Calculated properties

| Crystal | Space group | Case | measured | Method | Remark | net magnetization [Bohr magnetons per atom] |
|---|---|---|---|---|---|---|
| zinc chromite | Fd-3m | spins alternating (001) planes | - | DFT-PBEsol | - | 0.00 |
| Ag2Ni2O3 | P212121 | - | - | PBE+U | - | 0.00 |
| BaPbV2Se6 | P-6m2 | at 6 GPa | - | LAK | - | 0.20 |
| Co3Li2MnO8 | R3m | - | - | DFT-PBEsol | - | 0.14 |
| Ba2O6PrSb | Fm-3m | +2.4% biaxial strain in the (110) plane | - | DFT-PBEsol | - | 0.20 |
| MnS2Zn | Cm | +2% biaxial strain in the (010) plane, other dimensions held | - | DFT-PBEsol | - | 0.00 |
| MnCuCoNi5 | Pmmm | - | - | DFT-PBEsol | - | 0.86 |
| InVCSn | P3m1 | at 1.5 GPa | - | DFT-r2SCAN | - | 0.43 |
| Co2Mn | Fd-3m | - | - | DFT-PBEsol | - | 2.22 |
| CuFe4Ni2 | R-3m | - | - | DFT-PBE | - | 1.72 |
| Ag3CrLi5O6 | P63cm | - | - | PBE+U | - | 0.13 |
| C2Co6NiY3 | P63/mmc | - | - | DFT-PBE | - | 0.00 |
| S2Se2TaV | P3m1 | - | - | r2SCAN+rVV10 | - | 0.14 |
| Ba2O6RuTi | Fm-3m | started as Fm-3m | - | DFT-HSE06 | - | 0.20 |
| MnO3Sc | R-3c | - | - | DFT-HSE06 | - | 0.80 |
| Co4Fe3Mn | Cm | +1.6% biaxial strain in the (001) plane | - | DFT-PBEsol | - | 2.14 |
| iron trichloride | - | free-standing 2D crystal | - | DFT-HSE06 | not the ground state | 1.25 |
| HfO8Ta2Ti | Cmm2 | - | - | DFT-PBEsol | - | 0.14 |
| chromium(III) oxide chloride | - | free-standing 2D crystal | - | optB86b-vdW | - | 1.00 |
| Ba2CrMnO6 | Fm-3m | - | - | PBE+U | - | 0.10 |
| Al2La3O9Ti | P4/mmm | +2% biaxial strain in the (001) plane | - | DFT-r2SCAN | - | 0.05 |
| Co3Fe2Pt3 | P4mm | -1% uniaxial strain along [100] | - | DFT (LDA) | - | 1.41 |
| manganous chloride | C2/m | -3.6% biaxial strain in the (001) plane, other dimensions held | - | DFT (LDA) | - | 0.00 |
| Nb4VSe8 | P63/mmc | at 8 GPa | - | DFT-HSE06 | - | 0.15 |
| BaNi2O8P2 | R-3 | +1.5% biaxial strain in the (10-10) plane | - | DFT-r2SCAN | - | 0.00 |
| Ba2SnRuO6 | P4/mmm | - | - | DFT-HSE06 | - | 0.21 |
| MnSiV2 | Fm-3m | - | - | r2SCAN+rVV10 | doubtful | 0.43 |
| Cr2I2OS | Pmm2 | at 1 GPa | - | rev-vdW-DF2 | - | 1.00 |
| manganous sulfide | P63/mmc | - | - | DFT (LDA) | not the ground state; doubtful: it relaxed to a cell whose proportions differ from the given one's by over 8% | 0.91 |
| bismuth iron oxide | R3c | -1.5% biaxial strain in the (0001) plane, other dimensions held | BiFeO3 (perovskite): saturation moment per atom = 0.01 μB (in a saturating field, 5 K, weak ferromagnetism of canted antiferromagnet, epitaxial film, SQUID magnetometry) | DFT-PBEsol | not the ground state | 0.60 |
| Mn2Sb2Te5 | P-3m1 | spins ferromagnetic | - | DFT-r2SCAN | - | 1.11 |
| Cu2MnSnSe4 | Amm2 | - | - | DFT-PBEsol | - | 0.55 |